DFT results

Cu$_{3}$Ni$_{5}$ (space group R$\bar{3}$m, No. 166)
functional: r²SCAN
magnetisation: 0.36 T
spin polarisation at Fermi level: -62 %

GaMn$_{2}$Sr$_{3}$O$_{9}$ (space group P$\bar{3}$m1, No. 164)
functional: r²SCAN+U
magnetisation: 0.48 T
spin polarisation at Fermi level: -99 %

C12H20MnN6O8S2 (space group C2/m)
functional: r²SCAN+rVV10
magnetisation: 0.11 T

ZnNi$_{15}$Mn$_{4}$ (space group P4/mmm, No. 123)
functional: r²SCAN
magnetisation: 1.22 T
spin polarisation at Fermi level: -38 %

CrZnKF$_{6}$ (space group P$\bar{3}$1c, No. 163)
functional: r²SCAN+U
magnetisation: 0.26 T

MnLa$_{2}$Sb$_{4}$ (space group P$\bar{4}$m2, No. 115)
functional: r²SCAN+rVV10
magnetisation: 0.26 T
spin polarisation at Fermi level: 35 %

Pd3VSe4 (space group P-43m)
functional: r²SCAN+rVV10
magnetisation: 0.066 T
spin polarisation at Fermi level: 29 %

NaCl-type BiNp
functional: r²SCAN+rVV10
magnetisation: 0.69 T
spin polarisation at Fermi level: 68 %